| Formula | Space group | System | Functional | Remark | Result |
|---|---|---|---|---|---|
| Ag1 Mg3 Rh1 | C2/c | Li dopant on a Mg site (next to 2 Ag, 9 Mg and 3 Rh), site fraction 1/18 | r2SCAN meta-GGA | - | density of electronic states g(E) within roughly 0.4 eV on either side of the Fermi level 0.369 states/eV per atom |
| Ce1 Pd2 Si2 | I4/mmm | (100) face, slab thickness = 6.2 Å | r2SCAN meta-GGA | - | density of electronic states g(E) within roughly 0.2 eV on either side of the Fermi level 0.778 states/eV per atom; spin polarization near the Fermi level 16.79 %; maximum site-projected spin moment 1.051 μB |
| URuGa5 | P4/mmm | - | DFT (PBEsol) | not the ground state | density of electronic states g(E) within roughly 0.4 eV on either side of the Fermi level 0.950 states/eV per atom; spin polarization near the Fermi level 22.96 %; maximum site-projected spin moment 1.350 μB |
| Ag3 Cu3 P2 S8 | P1 | Hg dopant on a Cu site (site 2 of 3), site fraction 1/6 | r2SCAN+rVV10 | doubtful: it includes the strain energy of another functional's geometry | substitution energy E_sub 1.76 eV |
| Al1 Co1 Ir2 | P3m1 | (11-20) face, slab thickness = 5.4 Å | DFT (PBEsol) | - | surface energy γ 2.69 J/m2 |
| La1 Mg1 Pt1 | P4/nmm | (100) face, slab thickness = 10.5 Å | r2SCAN meta-GGA | - | workfunction 3.18 eV |
| Ag1 S1 Sb1 | Pnma | (100) face, slab thickness = 18.5 Å | DFT-LDA | - | EA 4.67 eV |
| Br1 F1 O1 Sn2 | Cmme | - | DFT (PBEsol) | - | lowest optical-branch frequency at the BZ center (negative for an imaginary mode) 38.57 cm^-1 |
| monoclinic As2Se3 | P21/c | Si substituting for As (site 2 of 2), 1 in 16 | r2SCAN+D3(BJ) | - | substitution energy E_sub 0.47 eV |
| Rh5NiS8 | I-4m2 | neutral Rh vacancy (4-fold site), 28-atom cell, from the pure elements | DFT (PBEsol) | - | formation energy E_f 1.53 eV |
| Nb1 Pt2 | I4/mmm | (110) face, slab thickness = 7.2 Å | TASK | - | density of electronic states g(E) within roughly 0.2 eV on either side of the Fermi level 0.521 states/eV per atom |
| Au5 Cu6 Pt1 | Immm | - | DFT (PBEsol) | - | lowest optical-branch frequency at the BZ center (negative for an imaginary mode) 66.99 cm^-1 |
| Pd4 Sc2 Y1 Zn1 | R-3m | (11-20) face, slab thickness = 11.4 Å | r2SCAN meta-GGA | - | surface energy γ 1.25 J/m2 |
| Au2 Cu1 Sn3 | P6322 | (11-20) face, slab thickness = 11.1 Å | r2SCAN+D3(BJ) | - | workfunction 4.48 eV |
| Cu7GaAl4 | P-1 | neutral Cu vacancy (next to 5 Al, 6 Cu and 1 Ga), 24-atom cell, from the pure elements | MACE-MPA-0 (machine-learned potential) | - | formation energy E_f 0.76 eV |
| Mo2 Ru1 Ti2 | I4/mmm | (110) face, slab thickness = 8.7 Å | PET-MAD-S 1.6 (machine-learned potential) | - | surface energy γ 2.83 J/m2 |
| Br6 Ca1 Cs1 Sb1 | P312 | (11-20) face, slab thickness = 7.3 Å | optB88-vdW | - | EA 4.25 eV |
| CoSi (cobalt monosilicide) | P21/c | (100) face, slab thickness = 7.6 Å | r2SCAN meta-GGA | - | surface energy γ 2.41 J/m2 |
| HfZr3S6 | C2/m | Se substituting for S (site 2 of 2), 1 in 18 | r2SCAN+SOC | doubtful: it includes the strain energy of another functional's geometry | substitution energy E_sub 0.44 eV |
| UMn4P2 | P42/mnm | (001) surface, 8.9 Å film | HSE06 hybrid DFT | doubtful | density of electronic states g(E) within roughly 0.2 eV on either side of the Fermi level 0.490 states/eV per atom |
| Ca1 Cu1 Ga2 Pd1 | I-4m2 | (100) face, slab thickness = 6.4 Å | DFT-LDA | - | surface energy γ 1.22 J/m2 |
| RbO3 | P21/c | (010) surface, 11.3 Å film | DFT (PBEsol) | - | calculated lowest direct bandgap 0.263 eV |
| La2Pd4AuAl3 | P-4m2 | neutral Au-on-Al antisite (5-fold site), 40-atom cell, from the pure elements | r2SCAN+SOC | - | formation energy E_f 0.13 eV |
| Hf1 Pd4 Zn5 | P4/mmm | (101) face, slab thickness = 6.0 Å | r2SCAN+SOC | - | density of electronic states g(E) within roughly 0.2 eV on either side of the Fermi level 0.523 states/eV per atom |